Computed values

| Compound | System | Functional | Remark | Result |
|---|---|---|---|---|
| splitting of surface-bound SiH2I2 into adsorbed SiHI2 and one hydrogen adatom on the silicon-terminated (112) face of tetragonal WSi2 precovered with 14.5 fluorine atoms per square nanometer | 1.24 nm² cell | rev-vdW-DF2 | this method missed its lab check on clean surfaces' barriers; the layer has a lower arrangement that the search missed; the surface itself rearranges; counts from the reactant's rearranged layer; may include a further rebuilding of the surface; only an estimate, as no saddle converged | energy of the transition state relative to the gas-phase reactant 1.09 eV; energy of the transition state less that on the clean surface, both relative to the gas 1.53 eV |
| corundum (Al2O3) | complex formed by a Si dopant on an Al site and a Ca dopant on an Al site, in its lowest form at each charge | r²SCAN | not checked against measurements | transition level above valence band (+1/0) 0.12 eV; pressure coefficient of the transition level's height above the valence band (+1/0) -4 meV/GPa; pressure coefficient of the transition level's depth below the conduction band (+1/0) 54 meV/GPa |
| amorphous indium gallium oxide with an atomic In:Ga ratio of 2:1 | O atom (bonded to 3 Ga; 3.92 Å from the defect) at interstitial H (charge -1; as H on metal; nearest metals In at 1.7 Å, In at 2.7 Å, In at 2.9 Å, In at 3.3 Å and In at 3.4 Å) | HSE06 on r2SCAN geometries | such values missed their lab check; a learned potential made the glass; usually not the lowest form at this charge; includes a lasting rearrangement of the glass | quadrupole coupling C_Q of ¹⁷O 5.75 MHz |
| exchange reaction SiF4(g) + TiCl4(g) → SiClF3(g) + TiCl3F(g) | - | PBE0-D3(BJ)//ωB97X-D3(BJ) | not checked against measurements | activation enthalpy at 298 K (from separated reactants, singlet path) 89.9 kJ/mol |
| clean Pd(111) | O atom (in OH; bonded to H, and to 2 Pd of the surface; donating an H bond to O) of reacted H2O2 (split into 2 × OH (on Pd)), coverage 0.95 per nm² | r2SCAN on r2SCAN+rVV10 geometries | other products may be lower | Bader charge of O (ground state) -1.01 e; Bader charge of O (with the core hole, counting its charge) -0.79 e; adsorbate's gain of Bader electrons with the core hole (which overstates the charge transfer) 0.69 |
| N on O's site near the interface of amorphous HfO2 on amorphous InGa3Zn2O8 | 1.5 Å into the amorphous InGa3Zn2O8 from interface 1, at a site bonded to 2 Ga + 1 Hf | HSE | one site in one model; the glass itself may hold the carrier; a nearby site is lower; a lower state of another sort isn't counted; includes a wider rearrangement of the stack; not converged with the cell's size; an unsure charge correction; its depth differs with its charge; this method missed its lab check | transition level above valence band of amorphous InGa3Zn2O8 (+4/+3) 2.53 eV; transition level below conduction band of amorphous InGa3Zn2O8 (+4/+3) 0.33 eV; transition level above valence band of amorphous HfO2 (+4/+3) 2.02 eV; transition level below conduction band of amorphous HfO2 (+4/+3) 3.54 eV |
| H_Ru defect 4.2 Å beneath the CsCl-type RuSi(110) surface with mixed Ru/Si termination | H sits at the side of the vacancy, whose formation is included | BEEF-vdW on rescaled rev-vdW-DF2 geometries | the same calculation in rev-vdW-DF2 missed its lab check on pure metals | substitution energy (H taken from gaseous ½ H2, Ru returned to solid Ru) 3.13 eV |
| hydroxylated hexagonal La2O3(0001) surface with 10.0 OH/nm² | reaction O-TaCl4* + H2O → O-TaCl3(OH)* + HCl (co-reactant's ligand exchange; following O-H* + TaCl5 → O-TaCl4* + HCl; the grafted Ta is bonded to two O of the surface; one surface proton has also moved), 1.20 nm² cell | HSE06-D3(BJ)//r2SCAN+rVV10 | not checked against measurements; that state lies past the path's highest saddle | adsorption energy before reaction (negative if bound) -0.81 eV |